First-principles data

FeCoNi3 in I4mm, (110) surface, 5.2 Å film / HSE06 (remark: doubtful: the cells may be in different spin or electronic states, so their differences needn't come from the stated change) / work function Φ: 4.2 eV
tetragonal NbTi (110) in P4/mmm, tetragonal, film thickness 12.1 Å / SOGGA / work function Φ: 4.7 eV
tetragonal SnPtRhSc (100) in I-4m2, tetragonal, film thickness 6.3 Å / r²SCAN+D3(BJ) / work function Φ: 4.0 eV
Ir3Co in Imm2, (100) surface, 4.0 Å film / HSE06 (remark: doubtful) / work function Φ: 4.7 eV
tetragonal TaLaGe (100) in P4/nmm, tetragonal, film thickness 4.0 Å / BEEF-vdW / work function Φ: 3.3 eV
In8Zn, thin film exposing the (100) face, approximately 10 Å thick, {110} in cubic notation / PBEsol / work function Φ: 3.8 eV
BaSr2Cu in R-3m, (11-20) surface, 4.3 Å film / r²SCAN+SOC / work function Φ: 2.5 eV
monoclinic Ta2HfSe6 in C2/m, monoclinic, 2D sheet, 2-layer slab / HSE06+D3(BJ) / work function Φ: 5.0 eV
SrAu2Al2 in P4/nmm, (100) surface, 6.7 Å film / WC / work function Φ: 3.2 eV
tetragonal In2ZnRh2 (100) in P4/mbm, tetragonal, film thickness 6.5 Å / vdW-DF2 / work function Φ: 4.3 eV
tetragonal ZnCu2La3 (110) in P4/mmm, tetragonal, film thickness 10.3 Å / r²SCAN / work function Φ: 2.8 eV
tetragonal Bi2CuTi4 (101) in I4/mcm, tetragonal, film thickness 10.9 Å / r²SCAN+SOC / work function Φ: 3.8 eV
tetragonal MgCa4 (110) in P-421c, tetragonal, film thickness 9.9 Å / HSE06 / work function Φ: 2.7 eV
hexagonal PdTe (10-10), film thickness 14.4 Å / HSE06 / work function Φ: 5.0 eV
trigonal Al3CoRu2 (11-20) in P-3m1, trigonal, film thickness 10.4 Å / PBEsol / work function Φ: 4.8 eV
Pd3AuSb8 in R-3, (0001) surface, 7.5 Å film / LDA / work function Φ: 4.8 eV
rhombohedral SnZn3Y4 (10-10) in R-3m, rhombohedral, film thickness 4.4 Å / WC / work function Φ: 2.5 eV
Ti2HfTe6, neutral Hf-on-Ti antisite defect in a sheet, 36-atom host supercell / r²SCAN / work function Φ: 5.0 eV
Ca2Zn3Al in Cm, (010) surface, 6.7 Å film / LDA / work function Φ: 3.7 eV
orthorhombic NbTa2C3 (001) in Cmcm, orthorhombic, film thickness 6.7 Å / LDA / work function Φ: 3.9 eV
monoclinic CoNbHfSi2 (010) in C2/m, monoclinic, film thickness 3.8 Å / r²SCAN+rVV10 / work function Φ: 4.5 eV
tetragonal Pt2Ti2Mg (100) in P4/mbm, tetragonal, film thickness 11.3 Å / r²SCAN / work function Φ: 4.1 eV
tetragonal Ag2Au2Sr (100) in I4/mmm, tetragonal, film thickness 8.3 Å / rev-vdW-DF2 / work function Φ: 3.7 eV
orthorhombic PtCaSi (010) in Pnma, orthorhombic, film thickness 8.7 Å / PBEsol / work function Φ: 3.5 eV